Relaxed structures from a DFT study of a free-standing (100) film of 6 cation layers cut from rutile (P42/mnm) TiO2; 2×2 cell, with 1 × (O replaced by 2 Cl) on each face per 54 Å² cell

They can include metastable forms, forms that only their symmetry keeps from distorting, and reference structures, such as a clean host or a free molecule. Many lattices were held, and may come from another functional. Learned potentials proposed many of the starting structures, and made any amorphous part.

A film (4 Cl, 46 O and 24 Ti atoms), relaxed in r2SCAN+rVV10:
74
Lattice="5.9013 0 0 0 9.1678 0 0 0 29.4" pbc="T T F"
Cl 0.035 6.188 6.987
Cl 4.391 3.359 7.594
O 4.433 8.738 7.95
O 1.504 8.717 7.957
O 1.551 3.8 8.086
Ti 0.173 4.768 8.68
Ti 0.019 9.11 8.943
Ti 2.969 9.129 8.972
Ti 2.905 4.513 9.118
O 1.518 5.639 9.722
O 4.43 5.582 9.652
O 1.494 1.103 9.808
O 4.439 1.073 9.85
O 0.02 7.829 10.274
O 2.967 7.836 10.288
O 0.007 3.315 10.383
O 2.97 3.333 10.441
Ti 4.45 6.797 11.139
Ti 1.433 2.306 11.192
Ti 4.519 2.33 11.179
Ti 1.496 6.929 11.326
O 0.009 6.008 12.048
O 0.025 1.458 12.141
O 2.952 1.459 12.141
O 2.978 6.007 12.052
O 1.488 8.301 12.616
O 4.445 8.314 12.612
O 4.441 3.745 12.69
O 1.491 3.758 12.68
Ti 2.991 0.13 13.446
Ti 5.859 0.019 13.552
Ti 0.015 4.535 13.6
Ti 2.968 4.514 13.579
O 1.488 0.946 14.421
O 4.442 0.947 14.412
O 1.488 5.583 14.411
O 4.443 5.579 14.412
O 0.016 3.242 14.957
O 2.965 3.236 14.956
O 0.018 7.872 14.951
O 2.963 7.866 14.951
Ti 1.521 6.929 15.735
Ti 1.492 2.204 15.847
Ti 4.402 6.896 15.766
Ti 4.438 2.316 15.96
O 2.962 1.419 16.75
O 0.01 6.046 16.677
O 2.969 6.039 16.689
O 0.019 1.425 16.759
O 1.499 3.728 17.226
O 4.44 3.714 17.238
O 1.488 8.296 17.322
O 4.442 8.301 17.314
Ti 0.061 4.712 17.987
Ti 2.891 4.64 18.161
Ti 0.015 9.033 18.241
Ti 2.965 9.046 18.254
O 1.482 5.574 18.947
O 4.446 5.556 18.94
O 1.5 0.972 19.123
O 4.428 0.993 19.097
O 0.032 3.374 19.517
O 2.956 3.341 19.601
O 2.987 7.894 19.654
O 5.891 7.894 19.654
Ti 1.393 2.319 20.324
Ti 4.53 2.37 20.258
Ti 4.45 6.638 20.402
Ti 1.492 6.881 20.754
O 5.895 1.806 21.348
O 2.998 5.993 21.289
O 5.894 5.967 21.275
Cl 2.999 2.112 22.11
Cl 1.449 8.372 22.413

A film (4 Cl, 46 O and 24 Ti atoms), relaxed in r2SCAN+rVV10:
74
Lattice="5.9013 0 0 0 9.1678 0 0 0 29.4" pbc="T T F"
Cl 0.055 6.108 6.99
Cl 4.391 8.979 7.323
O 4.395 3.752 8.137
O 1.498 8.676 8.089
O 1.502 3.722 8.154
Ti 0.002 4.645 8.67
Ti 2.943 4.398 9.023
Ti 0.097 0.029 9.105
Ti 2.864 0.078 9.17
O 4.438 1.074 9.817
O 1.5 5.641 9.781
O 4.412 5.64 9.777
O 1.46 1.105 9.895
O 2.967 7.894 10.346
O 5.892 7.875 10.319
O 0.01 3.31 10.472
O 2.948 3.298 10.483
Ti 4.489 2.364 11.241
Ti 1.479 6.764 11.224
Ti 4.43 6.769 11.205
Ti 1.425 2.441 11.395
O 0.004 6.015 12.119
O 2.953 6.019 12.127
O 2.954 1.454 12.173
O 5.897 1.463 12.187
O 1.481 3.764 12.75
O 4.425 3.757 12.741
O 1.472 8.327 12.67
O 4.433 8.318 12.678
Ti 2.972 0.084 13.477
Ti 0.001 9.143 13.552
Ti 2.98 4.557 13.684
Ti 5.883 4.576 13.703
O 1.478 0.961 14.472
O 4.426 0.959 14.475
O 1.475 5.588 14.478
O 4.43 5.585 14.478
O 0.006 3.255 15.007
O 2.951 3.252 15.01
O 0.003 7.874 15.016
O 2.95 7.87 15.014
Ti 1.494 6.938 15.817
Ti 1.477 2.198 15.893
Ti 4.384 6.958 15.872
Ti 4.422 2.233 15.951
O 2.958 6.05 16.75
O 5.897 6.053 16.736
O 0.008 1.423 16.812
O 2.946 1.418 16.804
O 1.482 3.725 17.272
O 4.43 3.708 17.278
O 1.475 8.302 17.384
O 4.428 8.309 17.367
Ti 5.891 4.65 17.993
Ti 2.845 4.652 18.224
Ti 0.007 9.039 18.316
Ti 2.946 9.055 18.332
O 4.432 5.54 18.995
O 1.469 5.571 19.009
O 1.485 0.963 19.194
O 4.415 0.991 19.16
O 0.025 3.368 19.57
O 2.936 3.331 19.659
O 2.983 7.88 19.698
O 5.87 7.88 19.699
Ti 4.512 2.384 20.31
Ti 1.377 2.319 20.399
Ti 4.444 6.618 20.455
Ti 1.484 6.837 20.78
O 5.884 5.943 21.328
O 2.991 5.975 21.344
O 5.873 1.822 21.414
Cl 2.988 2.13 22.177
Cl 1.437 8.374 22.41

A film (4 Cl, 46 O and 24 Ti atoms), relaxed in r2SCAN+rVV10:
74
Lattice="5.9013 0 0 0 9.1678 0 0 0 29.3" pbc="T T F"
Cl 2.969 1.576 6.997
Cl 1.438 7.91 7.556
O 4.457 4.135 7.9
O 1.481 4.156 7.893
O 4.5 8.348 8.052
Ti 3.126 0.13 8.68
Ti 0.019 4.544 8.917
Ti 2.969 4.516 8.891
Ti 5.855 9.062 9.075
O 1.472 0.978 9.627
O 4.474 1.023 9.693
O 1.491 5.63 9.812
O 4.44 5.665 9.769
O 0.015 3.237 10.235
O 2.971 3.225 10.22
O 2.955 7.88 10.338
O 0.022 7.89 10.4
Ti 1.493 2.205 11.072
Ti 1.581 6.896 11.14
Ti 4.414 6.84 11.183
Ti 4.454 2.354 11.276
O 0.028 1.422 12.011
O 2.959 1.416 12.009
O 2.979 6.029 12.11
O 5.9 6.026 12.108
O 1.495 3.722 12.571
O 4.435 3.708 12.567
O 1.492 8.326 12.643
O 4.439 8.34 12.629
Ti 2.964 0.002 13.486
Ti 2.91 4.574 13.517
Ti 0.06 4.665 13.459
Ti 0.016 9.118 13.526
O 1.492 0.982 14.365
O 4.439 0.986 14.363
O 1.491 5.526 14.373
O 4.439 5.531 14.387
O 0.006 3.284 14.905
O 2.971 3.284 14.905
O 0.011 7.815 14.901
O 2.969 7.818 14.903
Ti 4.47 2.32 15.721
Ti 4.411 6.825 15.745
Ti 1.495 2.266 15.774
Ti 1.519 6.969 15.885
O 0.018 1.472 16.649
O 2.963 1.465 16.637
O 0.014 6.007 16.712
O 2.968 6.019 16.712
O 1.478 8.324 17.161
O 4.451 8.329 17.165
O 1.502 3.729 17.276
O 4.435 3.727 17.283
Ti 0.02 4.629 18.029
Ti 3.051 0.043 18.104
Ti 5.854 0.009 18.099
Ti 2.974 4.513 18.211
O 1.494 1.03 18.878
O 4.433 1.019 18.932
O 1.49 5.544 19.048
O 4.447 5.535 19.061
O 2.961 7.95 19.454
O 0.02 7.98 19.496
O 0.047 3.331 19.593
O 2.95 3.281 19.665
Ti 1.435 2.194 20.203
Ti 4.443 6.843 20.379
Ti 1.495 6.863 20.35
Ti 4.601 2.448 20.625
O 0.075 1.491 21.234
O 0.027 6.46 21.371
O 2.958 6.476 21.378
Cl 2.919 1.046 21.725
Cl 4.454 3.89 22.303

A film (4 Cl, 46 O and 24 Ti atoms), relaxed in r2SCAN+rVV10:
74
Lattice="5.9013 0 0 0 9.1678 0 0 0 29.4" pbc="T T F"
Cl 0.051 6.068 7
Cl 4.397 8.981 7.284
O 1.506 8.679 8.045
O 1.504 3.657 8.121
O 4.397 3.687 8.106
Ti 0.003 4.566 8.653
Ti 2.945 4.335 8.989
Ti 0.103 0.017 9.067
Ti 2.868 0.073 9.142
O 1.509 5.587 9.743
O 4.408 5.588 9.744
O 4.444 1.038 9.796
O 1.46 1.072 9.88
O 5.897 7.836 10.267
O 2.968 7.858 10.297
O 0.016 3.271 10.445
O 2.953 3.252 10.455
Ti 4.433 6.745 11.136
Ti 4.518 2.353 11.224
Ti 1.481 6.73 11.151
Ti 1.474 2.391 11.429
O 0.007 5.996 12.071
O 2.956 6.003 12.082
O 0 1.426 12.175
O 2.954 1.41 12.163
O 1.471 8.293 12.635
O 4.44 8.289 12.644
O 1.486 3.748 12.716
O 4.427 3.741 12.704
Ti 0.003 9.105 13.505
Ti 2.958 9.146 13.48
Ti 2.992 4.616 13.639
Ti 5.873 4.615 13.644
O 1.48 0.942 14.439
O 4.43 0.939 14.438
O 1.478 5.574 14.442
O 4.434 5.567 14.443
O 0.009 3.279 14.976
O 2.953 3.286 14.985
O 0.004 7.822 14.977
O 2.954 7.816 14.971
Ti 1.48 2.237 15.795
Ti 4.43 2.219 15.812
Ti 1.429 6.871 15.859
Ti 4.404 7.021 15.928
O 0.004 1.452 16.703
O 2.957 1.461 16.714
O 0.013 6.015 16.783
O 2.951 6.009 16.776
O 1.477 3.714 17.342
O 4.442 3.715 17.337
O 1.488 8.331 17.252
O 4.42 8.332 17.252
Ti 2.962 4.616 18.08
Ti 0.074 0.025 18.206
Ti 2.889 0.021 18.209
Ti 0.014 4.526 18.233
O 1.47 1.02 19.009
O 4.434 1.039 18.95
O 1.487 5.536 19.118
O 4.431 5.543 19.103
O 0.003 7.946 19.545
O 2.96 7.977 19.586
O 2.982 3.347 19.662
O 5.894 3.292 19.735
Ti 4.378 2.226 20.268
Ti 4.434 6.835 20.421
Ti 1.484 6.815 20.451
Ti 1.635 2.474 20.71
O 3.018 1.517 21.304
O 2.97 6.422 21.437
O 5.899 6.445 21.444
Cl 5.857 1.066 21.793
Cl 1.497 3.896 22.4
